Calculated properties

A pair made of substitutional zinc on the tin site and substitutional niobium on the tin site (ZnSn–NbSn) in rutile SnO2 in P4_2/mnm (most stable geometry for each charge state) was studied in HSEsol (remark: not checked against measurements), where its relaxation volume of the defect with charge +1, electron chemical potential at the VBM equals 0.6 Å³ and its relaxation volume ΔV_rel of the +1 charge state, Fermi energy at the conduction band edge equals 9.2 Å³.
The band of the bend of OH bonded to Si (mixed with the Si-O stretch of OH bonded to Si; motion of the slab's own bonds; one mode per cell) at the reacting site after the step O-MoOCl3* + H2S → O-MoOCl2(SH)* + HCl (earlier: MoOCl4 binds at O-H and loses Cl as HCl) on hydroxylated α-cristobalite SiO2(101) (single silanols, 4.9 OH/nm²) (simulation cell of 1.6 nm²) was studied in r2SCAN+rVV10 (remark: the product may have lower forms; less sure, as it couples to atoms that were held), where its contrib. of named motion to band equals 41 %.